Within r2SCAN, the Al2GeSe(110) surface [I-42d, no. 122] (thickness t = 8.1 Å) is found to have a specific surface energy of 0.73 J/m². Within r2SCAN, the RuZn2Si(10-10) surface [P63/mmc, no. 194] (thickness t = 3.4 Å) is found to have a specific surface energy of 1.69 J/m². The (001) surface of Pd8AgZn2 [Immm] (11.9 Å film) was studied in PET-OMat-S (machine-learned potential), where its specific surface energy equals 1.41 J/m². Within r2SCAN+D3(BJ)-ATM, the KO(110) surface [Cmce, no. 64] (thickness t = 7.2 Å) is found to have a specific surface energy of 0.50 J/m².